DFT results

| formula | symmetry | system | method | isotropic hyperfine parameter A_iso of ¹⁴N [MHz] | nitrogen-14 anisotropic hyperfine parameter (A∥ − a)/2 [MHz] | net unpaired spin inside the atomic Voronoi polyhedron [electrons] |
|---|---|---|---|---|---|---|
| wurtzite AlN | P6_3mc | lithium–scandium defect pair (Li_{Al}–Sc_{Al}), charge -1, spin 1/2, about Cs symmetry, nucleus: N with 3 Al at 1.82 to 1.85 Å and 1 Li at 1.95 Å, 3.21 Å from the atom with the most spin, mean of 2 alike | PBEsol on HSE06 geometries | 4.16 | 4.71 | 0.098 |